formula & symmetry & case & method & remark & result & measured \\
\hline
Eu$_5$NiPb$_3$ & P6$_3$/mcm, hexagonal & - & PBE+U & - & largest local magnetic moment (spin contribution) 6.760 Bohr magnetons & - \\
YRu$_3$SnSi & P-6m2, hexagonal & +3.6% equibiaxial strain in (0001) & PBE+SOC & - & largest local magnetic moment (spin contribution) 0.000 Bohr magnetons & - \\
clinopyroxene NaTiSi$_2$O$_6$ & - & +1.5% strain applied along the [100] axis & PBEsol & - & largest local magnetic moment (spin contribution) 0.857 Bohr magnetons & - \\
AgCrTe$_2$ & R3m, rhombohedral & - & PBEsol & - & largest local magnetic moment (spin contribution) 2.982 Bohr magnetons & - \\
Mn$_2$GeMoO$_7$ & Cm, monoclinic & -2% equibiaxial strain in (001) & PBEsol & - & largest local magnetic moment (spin contribution) 4.283 Bohr magnetons; ΔE vs. the undeformed cell 5.798 meV per atom; mean biaxial stress (tension positive) -3.369 GPa & - \\
FeSe & Cmme, orthorhombic & at 4 GPa & HSE06 & - & largest local magnetic moment (spin contribution) 2.999 Bohr magnetons & - \\
KFeCl$_3$ & Pnma, orthorhombic & +0.75% equibiaxial strain in (010) & PBEsol & - & largest local magnetic moment (spin contribution) 3.410 Bohr magnetons; ΔE vs. the undeformed cell 0.089 meV per atom; mean biaxial stress (tension positive) 0.353 GPa & unstrained KFeCl3 (Pnma): ordered moment 4.1 μB (for Fe, 4.2 K, neutron diffraction) \\
ScNiBi & F-43m, cubic & in the unit cell of ScNiSb & HSE06 & - & largest local magnetic moment (spin contribution) 0.000 Bohr magnetons & - \\
NiO & R-3m & - & WC & - & largest local magnetic moment (spin contribution) 1.326 Bohr magnetons & ordered moment 1.8 μB (NaCl type, rhombohedrally distorted, for Ni) \\
BaCr$_3$Mn$_4$O$_{12}$ & R-3, rhombohedral & - & r²SCAN & - & largest local magnetic moment (spin contribution) 3.760 Bohr magnetons & - \\
MnFeIn$_4$O$_8$ & F-43m, cubic & +2% equibiaxial strain in (001) & PBEsol & not the ground state & largest local magnetic moment (spin contribution) 4.399 Bohr magnetons; ΔE vs. the undeformed cell 5.327 meV per atom; mean biaxial stress (tension positive) 3.355 GPa & - \\
Ta$_3$Fe$_2$NiC & Fd-3m, cubic & - & PBE & - & largest local magnetic moment (spin contribution) 0.900 Bohr magnetons & - \\